* regular Si-Si bond with added H and OH near the interface of SiO2 on Si(001) (model 3), Si side of interface 1, d = 1.6 Å: HISS (remark: one site in one model; a metastable level in HSE06; a lower structure may be missing; its rebonding leaves an atom further out short of a bond; its depth differs with its charge; the same calculation in HSE06 missed its lab check) energy of the +2/+1 charge transition level above the valence-band maximum of silicon 0.46 eV
* an O vacancy with added NH near the interface of HfO2 on Si(001), 0.3 Å into the amorphous HfO2 from interface 1, the upper (001) face of Si against HfO2: HSE (remark: one site in one model; one charge is only metastable; the passivant doesn't stay bonded at the defect; this method missed its lab check) energy of the 0/-2 charge transition level above the valence-band maximum of silicon 1.55 eV
* near-interface V_O–S complex for HfO2/SiO2 on Si(001), a-SiO2 region, 0.1 Å from interface 1 (top face of Si(001) facing SiO2): HISS (remark: one site in one model; a metastable level in HSE06; the defect moves or rebonds away from this site; includes a wider rearrangement of the stack; the same calculation in HSE06 missed its lab check) energy of the +2/+1 charge transition level above the valence-band maximum of silicon 0.42 eV